First-principles data

| Crystal | Space group | Functional | Result |
|---|---|---|---|
| Dion–Jacobson Nb2O7PrRb | #74 | r2SCAN | field gradient Vzz (Rb) 5.41 ×10²¹ V/m²; field gradient's asymmetry (Rb) 0.97; quadrupole coupling size (Rb) 17.5 MHz; highest NQR line (Rb) 10.0 MHz; field gradient Vzz (Nb) -4.04 ×10²¹ V/m²; field gradient's asymmetry (Nb) 0.52 |
| CCr2Ge2Sc2 | #12 | r2SCAN | field gradient Vzz (Sc) 0.89 ×10²¹ V/m²; field gradient's asymmetry (Sc) 0.78; quadrupole coupling size (Sc) 4.73 MHz; highest NQR line (Sc) 0.948 MHz; field gradient Vzz (Cr) -3.84 ×10²¹ V/m²; field gradient's asymmetry (Cr) 0.59 |
| strontium yttrium hydride SrY2H8 | #71 | r2SCAN | field gradient Vzz (Sr) -2.04 ×10²¹ V/m²; field gradient's asymmetry (Sr) 0.74; quadrupole coupling size (Sr) 15.0 MHz; highest NQR line (Sr) 2.39 MHz; field gradient Vzz (Y) -3.73 ×10²¹ V/m²; field gradient's asymmetry (Y) 0.20 |
| C8H19NO8 | #2 | r2SCAN+rVV10 | field gradient Vzz (N) 2.54 ×10²¹ V/m²; field gradient's asymmetry (N) 0.78; quadrupole coupling size (N) 1.25 MHz; highest NQR line (N) 1.18 MHz |